Compound & Space group & Case & Method & Remark & Result \\
\hline
BaGaAlTe4 & P4/nbm & (100) surface, 8.4 Å film & hybrid DFT (HSE06) & - & calculated min. direct gap 2.538 eV \\
V7Ru5 & Cmmm & (010) surface, 18.9 Å film & DFT (r2SCAN) & - & D(E) averaged from about 0.2 eV below to about 0.2 eV above E$_F$ 0.875 states/eV per atom \\
(11$\bar{2}$0) rhombohedral Sc$_2$In$_2$S surface & #166 & 3.5 Å film & EV93 & - & work function 3.27 eV \\
(010) orthorhombic Mg$_4$La$_2$PtPd surface & #38 & 8.5 Å film & DFT (r2SCAN) & - & D(E) averaged from about 0.2 eV below to about 0.2 eV above E$_F$ 0.726 states/eV per atom \\
(11$\bar{2}$0) rhombohedral Zr$_2$Ti$_2$CN$_3$ surface & #160 & 6.3 Å film & WC & doubtful: it includes the strain energy of another functional's geometry & surface formation energy 3.11 J m-2 \\
orthorhombic AuAg$_{14}$Zn & #38 & neutral Ag vacancy (VAg) (site 5 of 7), 32-atom cell & hybrid DFT (HSE06) & - & D(E) averaged from about 0.4 eV below to about 0.4 eV above E$_F$ 0.206 states/eV per atom \\
rhombohedral Li$_2$BaMg$_2$Si$_2$ & #166 & Li-site Cd (CdLi), 1 in 14 & BEEF-vdW & doubtful: it includes the strain energy of another functional's geometry & substitutional energy 0.53 eV \\
(11$\bar{2}$0) trigonal MgBeZnTe$_3$ surface & #156 & 8.5 Å film & MS0 & - & electron affinity 2.97 eV \\
tetragonal RhHg$_2$ & #123 & - & TM & - & D(E) averaged from about 0.4 eV below to about 0.4 eV above E$_F$ 0.420 states/eV per atom \\
monoclinic Bi$_5$SbTe$_4$S$_5$ & #8 & - & r²SCAN+D3(BJ) & - & density ρ 6.788 g cm⁻³; average nearest-neighbor distance 2.821 Å; cell length a 21.40 Å; cell length b 4.160 Å; c lattice constant 10.25 Å; interaxial angle β in the conventional cell 100.0 ° \\
tetragonal HfMnAu$_4$ & #123 & Hf-site Zr (ZrHf), 1 in 4 & PET-OMat-S (machine-learned potential) & - & substitutional energy -0.03 eV \\
monoclinic Si$_6$GeSn$_5$ & #8 & Sn-site Mg (MgSn) (site 3 of 5), 1 in 15 & DFT (r2SCAN) & - & D(E) averaged from about 0.4 eV below to about 0.4 eV above E$_F$ 0.115 states/eV per atom \\